Simulation summary

compound & space group & system & method & remark & result \\
\hline
one nitrogen atom incorporated on the titanium sublattice of TiSi at 0.4 Å below the Si/Ti-terminated (210) face & - & axes b < c < a, N relaxes off the site & rev-vdW-DF2 & this method missed its lab check on pure metals & reaction energy of N-for-Ti substitution by NH$_{3}$ gas, with 3/2 H$_{2}$(g) and solid Ti as by-products 2.57 eV; energy of segregation from the corresponding site 5.1 Å deep to this site (negative if favorable) -1.13 eV \\
W4 cluster on Mo(110) & - & lowest-energy structure found, unreacted with the surface & RPBE & the same calculation in r2SCAN+rVV10 missed its lab check & energy gain per atom on clustering of isolated adatoms (positive if clustering is favorable) 0.50 eV; detachment energy of one atom to an isolated adatom 1.00 eV; ΔE per atom relative to bulk metal 1.07 eV; E$_{b}$/n relative to isolated gas-phase atoms (positive = bound) 6.59 eV; splitting energy into 2-atom + 2-atom adsorbed clusters 1.09 eV \\
c-silicon & - & substitutional S, q = +1, spin S = 1/2 & r2SCAN + T-matrix & not checked against measurements; leaves out scattering by the defect's spin or reorientation & phonon frequency at the scattering resonance 2.3 THz \\
amorphous HfO2 with 6.7 OH per nm² & - & bis(cyclopentadienyl)ruthenium adsorbed, 1.19 nm² cell & r2SCAN+rVV10 & one patch of a glass that a learned potential made & Δμ$_{z}$ of the cell on adsorption, with z along the outward normal and positive meaning positive end outward 0.05 e Å; zero-point energy correction to the adsorption energy 0.03 eV; harmonic adsorption entropy at 250 °C and 1 bar -159 J/(mol K) \\
HCN on Si-terminated MnP-type RhSi(011), axes b < a < c & - & - & RPBE//rev-vdW-DF2 & the same calculation in rev-vdW-DF2 missed its lab check on binding energies & ΔG of adsorption at 200 °C and a pressure of 10 Pa, harmonic adsorbate model 0.76 eV; ΔG of adsorption at 300 °C and a pressure of 10 Pa, harmonic adsorbate model 1.01 eV; ΔG of adsorption at 400 °C and a pressure of 10 Pa, harmonic adsorbate model 1.26 eV \\
amorphous form of In$_{2}$O$_{3}$ & - & In atom (bonded to 6 O; 3.72 Å from the defect) at an O vacancy holding one H (charge +1; as H on metal; the missing O was bonded to 4 In; nearest metals In at 1.9 Å, In at 2.2 Å, In at 2.3 Å, In at 2.5 Å and In at 3.7 Å) & DFT-r2SCAN & such values missed their lab check, which had only other elements; a learned potential made the glass & ¹¹⁵In quadrupolar coupling constant C_Q -130 MHz; quadrupolar asymmetry parameter η$_{Q}$ 0.45 \\
indium gallium zinc oxide (ZnInGaO$_{4}$) & R3m, No. 160 & K atom occupying an In lattice site, growth conditions chosen to minimise the dopant's formation energy, chemical potentials of -2.23 eV (K) and -2.98 eV (In) referenced to the elements & r2SCAN with HSE06 band edges & not checked against measurements & formation energy (charge -2, Fermi level at VBM) 6.98 eV; formation energy for E$_{F}$ in the middle of the band gap 3.95 eV \\
amorphous In-Zn oxide (In:Zn = 1:1) & - & In atom (bonded to 5 O and 1 H; to 6 O without the defect; 2.15 Å from the defect) at an O vacancy holding two H (charge +2; as one H on metal and a hydroxyl; the missing O was bonded to 3 In and 1 Zn; nearest metals Zn at 1.9 Å, In at 2.2 Å, In at 2.2 Å, In at 2.7 Å and Zn at 3.3 Å) & HSE06 on r2SCAN geometries & such values missed their lab check, which had only other elements; a learned potential made the glass; the structure isn't a minimum in HSE06 & ¹¹⁵In quadrupolar coupling constant C_Q -144 MHz \\
W (110), bare & - & reaction [C4H10N]* + MoCl5 → Cl* + [C4H10N]MoCl4* at a full inhibitor layer of butylamine (bound by BuNH2 → C4H10N* + ½ H2; 6.1 per nm²), less one molecule per cell,, A = 1.48 nm², P = 10 Pa & transition-state theory on optB88-vdW//r2SCAN+rVV10 & not checked against measurements; from a constrained structure, not a true saddle; the adsorbed precursor is ionized, so this holds only at about one per cell; the rate leaves out the wait in a deeper state, so may be far too fast; the top may be a constrained point on the way into the layer; with estimated vibrations & base-10 logarithm of the per-site net rate in s⁻¹ at 250 °C, assuming no competing reactions 3.4; base-10 logarithm of the per-site net rate in s⁻¹ at 400 °C, assuming no competing reactions 3.9; base-10 logarithm of the per-site net rate in s⁻¹ at 550 °C, assuming no competing reactions 1.6 \\
low-cristobalite SiO$_{2}$(101) with 4.9 single silanol groups per square nanometre & - & reaction O-SiMe2(NMe2)* + H2 → O-SiHMe2* + HNMe2 (co-reactant's ligand exchange; following O-H* + SiMe2(NMe2)2 → O-SiMe2(NMe2)* + HNMe2; the grafted Si is bonded to one O of the surface), A = 1.63 nm² per surface cell & rev-vdW-DF2//r2SCAN+rVV10 & not checked against measurements & adsorption energy prior to reaction, negative for binding -0.07 eV; energy change on going from the separated reactants to the separated products 0.98 eV; E(adsorbed products) − E(separated reactants), before desorption 0.77 eV; E$_{des}$ (product) 0.21 eV \\
gaseous SnHF & - & name: fluorohydridotin & ωB97X-D3(BJ) & - & zero-point vibrational energy (ZPVE) 0.184 eV \\
amorphous form of Ga$_{2}$O$_{3}$ & - & Ga atom (neighbours O at 1.89, 1.89, 1.98 and 2.09 Å; H at 1.60 Å; nearest metal Ga at 2.85 Å; 1.6 Å from the defect) at an O vacancy holding one H (charge -1; as H on metal; the missing O was bonded to 3 Ga; nearest metals Ga at 1.7 Å, Ga at 1.8 Å, Ga at 2.5 Å, Ga at 3.0 Å and Ga at 3.7 Å) & DFT-r2SCAN & such values missed their lab check; a learned potential made the glass; metals trap two of the electrons, and in HSE06 such forms are almost never as stable as charge +1 & ⁷¹Ga NMR quadrupolar coupling parameter C_Q -16.0 MHz; quadrupolar asymmetry parameter η$_{Q}$ 0.69 \\